Simulation summary

Q: What does HSE06 give for tetragonal Zn3BeTe4 (space group I-42m)?
A: The theoretical bandgap is 2.73 eV.

Task: estimate the DD-RSH-CAM with spin-orbit coupling result for inverse spinel MgIn2O4 (space group Imma).
Answer: theoretical bandgap 4.22 eV

Q: What does r²SCAN give for rhombohedral Mg2GaSbO6 (space group R3)?
A: The theoretical bandgap is 3.44 eV.

Task: estimate the DD-r²SCANH with spin-orbit coupling result for tetragonal Cu2BeSiSe4 (space group I-4).
Answer: theoretical bandgap 2.41 eV

Q: What does r²SCAN give for rhombohedral Sc16Ge15NbO56 (space group R-3m)?
A: The theoretical bandgap is 1.26 eV.

Task: estimate the HSE06 result for 2H-MoSe2 (space group P63/mmc).
Answer: theoretical bandgap 1.40 eV
Experiment gives it a band gap of 1.1 eV (2H, bulk, indirect).

Q: What does HSE06 give for monoclinic AgInMo2O8 (space group C2/c)?
A: The theoretical bandgap is 4.39 eV.
Experimentally, AgInMo2O8 (phase not stated) has an optical gap of 2.25 eV (powder, nanostructure, hydrothermal nanosheets, UV-vis diffuse reflectance).

Q: What does HSE06 give for GaAlN2 (space group P3m1)?
A: The theoretical bandgap is 4.20 eV.